Calculated properties

| compound | space group | method | result |
|---|---|---|---|
| ordered Zn₀.₅Cd₀.₅S | P-4m2, #115 | PET-OMat-S (machine-learned potential) | shear modulus (Hill average) 24.69 GPa; Young's modulus (Hill average) 65.14 GPa; energy of mixing from CdS and ZnS in the F-43m structure 17.47 meV/atom; Poisson's ratio (Hill average) 0.319; longitudinal speed of sound in a polycrystal 4.616 km/s; transverse speed of sound in a polycrystal 2.379 km/s |
| K4Na2MnCl8 | I4/mmm | PBEsol | shear modulus (Hill average) 8.07 GPa; Young's modulus (Hill average) 21.18 GPa; highest zone-centre vibration of the computed cell 207.3 cm⁻¹; largest spin moment on one atom 4.333 μB; energy of mixing from Na6MnCl8 and K6MnCl8 in the Fm-3m structure 27.48 meV/atom; Poisson's ratio (Hill average) 0.312 |